At the HSE06 hybrid DFT level, HgSrB$_2$O$_5$ (space group P-1, triclinic) shows a theoretical band gap of 4.0 eV.

At the r2SCAN meta-GGA level, CaLaTi2O5N (space group Pc) shows a volume of 12 Å³ per atom.

According to Boltzmann equation in PBEsol, Ba4Al6O13 (space group I-43m) (temperature: 300) has a mean lattice thermal conductivity at 300 K by the Boltzmann equation in PBEsol of 1.32 W/(m K), a lattice thermal conductivity in its worst direction at 300 K by the Boltzmann equation in PBEsol of 1.32 W/(m K), a ratio of the best direction's lattice thermal conductivity to the worst's at 300 K by the Boltzmann equation in PBEsol of 1.00, a mean width of the phonons, as a share of their frequency, at 300 K by the Boltzmann equation in PBEsol of 5.72 % and a share of the lattice thermal conductivity that is tunnelling between modes at 300 K by the Boltzmann equation in PBEsol of 41.60 %.

According to derived from AMSET without the carriers' screening of phonons (r2SCAN's bands fitted to HSE06's, with spin-orbit coupling), and from the phonons' Boltzmann equation (r2SCAN), Al$_2$ZnGeSb$_4$ (space group I-42m, tetragonal) (temperature: 300) has a peak figure of merit with electrons at 600 K for the lattice scaled from 300 K of 0.21.

According to r2SCAN meta-GGA, Tb$_{12}$P$_3$Se$_{10}$ (space group R3, rhombohedral) (remark: 4f levels left out) has a theoretical band gap of 0.0 eV.

At the r2SCAN meta-GGA level, the (331) surface of Rb$_3$ScB$_2$O$_6$ (space group Fd-3m, cubic) (remark: perhaps lowered by a distortion) shows a surface energy of 0.6 J/m².

According to r2SCAN+rVV10, Pr$_2$IBrCl$_4$ (space group Pm, monoclinic) has a lattice thermal conductivity in its best direction at 300 K by the Boltzmann equation in r2SCAN of 2.05 W/(m K).

According to r2SCAN+U, VCr$_3$Mg$_2$O$_8$ (space group R-3m, rhombohedral) (temperature: 600) has a share of the heat-carrying phonons' scattering that is by four-phonon collisions at 600 K by the Boltzmann equation in r2SCAN+U of 5.4 % and a free path beyond which half of the heat is carried at 600 K by the Boltzmann equation in r2SCAN+U of 56.4 nm.

According to HSE06 hybrid DFT, Cs2Zn3Te4 (space group Ibam) has a theoretical band gap of 2.6 eV.

According to HSE06, on the structure from r2SCAN+U, SnTi$_3$Cu$_4$Na$_8$O$_{16}$ (space group P-1, triclinic) has an electronic permittivity of 3.91.

At the r2SCAN meta-GGA level, AlSCl (space group P2$_1$3, cubic) shows a theoretical band gap of 4.7 eV.

According to AMSET without the carriers' screening of phonons (r2SCAN's bands fitted to HSE06's, with spin-orbit coupling), AuCuAgY$_3$Te$_6$ (space group Cm, monoclinic) has a share of polar phonons in the pure crystal's scattering of holes at 900 K of 97 %, a ratio of the best axis's peak power factor with holes at 900 K by AMSET to the worst axis's at that doping of 3.6, a peak power factor with holes at 900 K by AMSET along the best axis of 12.0 μW/(cm K²), a conductivity with 10¹⁹ holes per cm³ at 900 K by AMSET of 23 S/cm and a mobility with 10¹⁹ holes per cm³ at 900 K by AMSET of 14 cm²/(V s).

At the HSE06 hybrid DFT level, AlNa$_2$GeO$_3$N (space group Pmn2$_1$, orthorhombic) shows a net moment of 0.0 μB per atom.

At the r2SCAN meta-GGA level, AlFe$_8$TaTi$_3$Si$_3$ (space group Pm-3m, cubic) shows an energy of formation of -0.4 eV per atom.

At the Boltzmann equation in r2SCAN+rVV10, with Hg's mass set to 112.4 level, CdHgS$_2$ (space group P-4m2, tetragonal) (temperature: 300, mass of: Hg, mass: 112.4) shows a share of the lattice thermal conductivity that is tunnelling between modes at 300 K by the Boltzmann equation in r2SCAN, with one element's mass changed of 10.02 %, a share of the heat-carrying phonons' scattering that is by four-phonon collisions at 300 K by the Boltzmann equation in r2SCAN, with one element's mass changed of 53.5 %, a free path beyond which half of the heat is carried at 300 K by the Boltzmann equation in r2SCAN, with one element's mass changed of 5.2 nm, a lattice thermal conductivity along a at 300 K by the Boltzmann equation in r2SCAN, with one element's mass changed of 1.25 W/(m K), a lattice thermal conductivity along b at 300 K by the Boltzmann equation in r2SCAN, with one element's mass changed of 1.25 W/(m K) and a lattice thermal conductivity along c at 300 K by the Boltzmann equation in r2SCAN, with one element's mass changed of 1.00 W/(m K).

At the r2SCAN+rVV10 level, In2Ge3SiS2 (space group P3m1) shows an energy of formation of -0.3 eV per atom.

According to HSE06 hybrid DFT, Hf2IrCuGe2 (space group I-42d) has a theoretical band gap of 0.5 eV.

According to Boltzmann equation in PET-OMat, on a structure that the potential relaxed and DFT didn't, CrMg$_7$S$_8$ (space group I4/mmm, tetragonal) (temperature: 300) has a mean width of the phonons, as a share of their frequency, at 300 K by the Boltzmann equation in a learned potential of 2.41 %, a share of the heat-carrying phonons' scattering that is by four-phonon collisions at 300 K by the Boltzmann equation in a learned potential of 16.5 % and a free path beyond which half of the heat is carried at 300 K by the Boltzmann equation in a learned potential of 40.3 nm.

According to r2SCAN meta-GGA, MnPtAl (space group P63/mmc) has a ratio of the second-greatest to the greatest of the three principal plasma energies of 0.92, a share of sunlight that a flat surface absorbs of 37 %, a transmittance of daylight through a film 10 nm thick of 30 %, a plasmonic quality −ε1/ε2 at 633 nm of 0.25, a reflectance at 633 nm of 56 % and a contrast of the reflectance between polarisations at 633 nm of 8 points.

According to r2SCAN+rVV10, Bi$_2$AuHf$_5$ (space group Pnma, orthorhombic) has a net moment of 0.0 μB per atom.

At the r2SCAN+rVV10 level, Ga$_2$GeTe (space group I-42d, tetragonal) shows a density of 5.39 g/cm³, an energy above competing phases of -15 meV/atom and a cohesive energy of 3.38 eV/atom.

According to perturbation theory (r2SCAN), In$_2$ZnAg$_2$S$_5$ (space group Cm, monoclinic) has an electronic permittivity, as AMSET was given it of 6.5.

At the r2SCAN+rVV10 level, chalcopyrite MgSiN$_2$ (space group I-42d, tetragonal) shows a volume of 10 Å³ per atom.

According to r2SCAN+U, Cs$_4$Ni$_3$O$_7$ (space group C2/m, monoclinic) has a density of 4.23 g/cm³ and an energy above competing phases of 71 meV/atom.